Q: What does r2SCAN with HSE06 band edges give for Ge(111) contacted by Ca?
A: The φ_Bn is 0.632 eV and the φ_Bp is 0.0207 eV.

Task: estimate the a dielectric-dependent hybrid + spin-orbit coupling result for the LaYO₃/BiLuO₃ interface, strained to LaYO₃ (001).
Answer: valence band offset E_v(LaYO₃) − E_v(BiLuO₃) -0.817 eV, computed bandgap of LaYO₃ 6.86 eV and computed bandgap of BiLuO₃ 3.57 eV